[r2SCAN+rVV10] Q³ α-cristobalite SiO2(101) surface (4.9 SiOH nm⁻²), band of the bend of OH bonded to Si (mixed with the Si-O stretch of OH bonded to Si; motion of the slab's own bonds; the lower in wavenumber of 2 such; one mode per cell) at the reacting site before the step In-O-H* + HfCl4 → In-O-HfCl3* + HCl (earlier: InMe3 binds at O-H and loses Me as CH4, then H2O replaces the grafted group's Me with OH, releasing CH4 (twice)), slab model with a cell area of 1.6 nm² (remark: not checked against measurements): IR intensity per cell with the field normal to the surface = 29 km/mol